First-principles data

F-substituted α-quartz SiO2(0001) (0.7 O nm⁻² removed from the clean siloxane surface, 2 F added per O removed), 1.44 nm^2 surface supercell | RPBE//r²SCAN+rVV10 | ΔV_vac relative to the unmodified surface, referenced to the bulk-like potential in the slab interior 0.06 eV
Co–Pt pair (neutral atoms, isolated), zero of energy at infinitely separated atoms, lowest electronic state obtained | scalar-relativistic PBE0 (remark: not checked against measurements) | pair interaction energy at an interatomic distance of 0.8 Å 419.4 eV | pair interaction energy at an interatomic distance of 0.9 Å 246.0 eV
pristine Ru(0001), bis(acetylacetonato)dicarbonylruthenium adsorbed on a full inhibitor layer of (dimethylamino)trimethylsilane (bound by SiMe3(NMe2) → SiC5H14N* + ½ H2; 1.9 per nm²), less one molecule per cell,, simulation cell cross-section 1.57 nm² | rev-vdW-DF2//r²SCAN+rVV10 (remark: not checked against measurements) | molecular adsorption energy, E(surface + molecule) − E(surface) − E(molecule) -2.10 eV
gaseous CrS2, name: chromium disulfide | ωB97X-D3(BJ) | distance between the central Cr atom and a coordinating S atom 2.052 Å | ∠S–Cr–S 121 degrees
Ti(N(CH3)2)Cl2* → TiCl2* + N(CH3)2* on the Al-terminated Al3Ti(110) surface | r²SCAN+rVV10//rev-vdW-DF2 (remark: the same calculation in rev-vdW-DF2 missed its lab check; may include the slab's own magnetism) | E_TS − E_IS, with the adsorbed reactant as initial state 0.85 eV
gaseous FeS⁺, sextet, cation of: iron monosulfide | ωB97X-D3(BJ) (remark: a ground state's spin is unsure) | zero-point energy E_ZP 0.030 eV | harmonic wave number ν̃_harm 488 1/cm
amorphous Ga-Zn-O with Ga:Zn = 2:1, Ga atom (bonded to 4 O; 3.25 Å from the defect) at interstitial H (charge -1; as a hydroxyl; nearest metals Zn at 2.6 Å, Zn at 2.6 Å, Zn at 2.6 Å, Zn at 2.7 Å and Zn at 2.7 Å) | r2SCAN (remark: not checked against measurements; a learned potential made the glass; metals trap two of the electrons, and in HSE06 such forms are almost never as stable as charge +1; includes a lasting rearrangement of the glass; without the cell's charged background, about 0.2 eV higher per unit of positive charge; with the core hole its sign may differ) | initial-state Ga 1s core-level binding energy shift relative to the Ga average in the defect-free film -0.36 eV | defect-induced initial-state shift in the Ga 1s binding energy of the same atom -0.05 eV
substrate-free ZrO2 film 8 cation layers thick, cut parallel to the (011) plane of the monoclinic P21/c crystal, surface loading of 3 HCl for every 38 Å² of each face | r²SCAN+rVV10 (remark: not checked against measurements) | mean interplanar spacing of cation planes 1 and 2 over both film surfaces, indexed from each surface inwards 1.641 Å | mean interplanar spacing of cation planes 2 and 3 over both film surfaces, indexed from each surface inwards 2.091 Å | mean interplanar spacing of cation planes 3 and 4 over both film surfaces, indexed from each surface inwards 1.601 Å | mean interplanar spacing of cation planes 4 and 5 over both film surfaces, indexed from each surface inwards 2.135 Å
hydrogen-terminated Si(001)-2×1 surface, reaction H* + H* → H2(g) (recombinative desorption; both atoms leave one Si atom) with both atoms from the first of two neighbouring top atoms that aren't dimerised (SiH-H and SiH-H), periodic surface cell, 2.36 nm² | ωB97M-V//r²SCAN+rVV10 with a CCSD(T) cluster correction (remark: not checked against measurements) | energy of reaction to the separated products 1.91 eV | reaction energy to the adsorbed products, before desorption 2.12 eV
ZnO in P63mc, (10-10) surface, wurtzite structure, 19.6 Å slab, relaxed in the 1×1 cell, cut between atomic planes 1.87 Å apart, with Zn and O outermost on both sides, for the Zn atom 0.32 Å below the outermost atom | r2SCAN | z − z_bulk (z along the outward surface normal) -0.34 Å | lateral displacement relative to the bulk-terminated position 0.21 Å | QTAIM atomic charge 1.22 e | d_min(Zn-O) 1.845 Å
the aqueous equilibrium [Hf(OH)4(H2O)2] + C3H7NO2 ⇌ [Hf(C3H6NO2)(OH)3(H2O)] + 2 H2O, ligand, in any protonation state: β-alaninate | ωB97M-V/SMD//B3LYP-D4 with no outer waters (remark: not checked against measurements, and ωB97M-V/SMD's mean absolute error on binding constants is 8.1 log units) | log_10 K (25 °C) 5.5 | Δ_rG⦵(25 °C) -31.1 kJ/mol
4-atom Pd cluster on the bare AlN(10-10) surface, prior to any reaction with the substrate | r²SCAN+rVV10 (remark: this method missed its lab check) | energy of the heaped or upright form less the flat-lying form 0.16 eV